Simulation summary

With mBEEF, we obtain for VSiSb (space group P4/nmm, tetragonal) (on the lattice of NbSiSb) a theoretical VBM–CBM gap of 0.00 eV.